At the r2SCAN level, a Ga atom (bonded to 4 O; 3.62 Å from the defect) at an O vacancy (charge +2; the missing O was bonded to 2 Ga and 1 Zn; nearest metals Ga at 1.8 Å, Zn at 2.4 Å, Ga at 2.5 Å, Ga at 3.2 Å and Ga at 3.5 Å) in amorphous Ga-Zn oxide (Ga:Zn = 5:1) (remark: such values missed their lab check; a learned potential made the glass) shows a quadrupole coupling C_Q of ⁷¹Ga of 23.9 MHz and a field-gradient asymmetry η of 0.57.
At the HSE06 on r²SCAN geometries level, a Ga atom (bonded to 4 O; 3.42 Å from the defect) at an O vacancy with one H 2.8 Å away (charge -1; as H on metal; the missing O was bonded to 2 Ga and 1 Zn; the metals nearest to the vacant site are Ga at 1.5 Å, Ga at 1.5 Å, Zn at 2.6 Å, Ga at 3.5 Å and Zn at 3.5 Å) in amorphous Ga-Zn mixed oxide with a molar Ga-to-Zn ratio of 2:1 (remark: such values missed their lab check; a learned potential made the glass; metals trap two of the electrons) shows a quadrupole coupling C_Q of ⁷¹Ga of -22.0 MHz.